Calculated properties

HISS run on In_Hf point defect close to the interface of amorphous HfO2 on amorphous InGa3Zn2O8, 1.4 Å from interface 2 in a-HfO2, coordinated by 6 O (remark: one site in one model; a metastable level in HSE06; the same calculation in HSE06 missed its lab check) finished: Fermi level above the amorphous InGa3Zn2O8 VBM at which charge states 0 and -1 have equal formation energy = 1.38 eV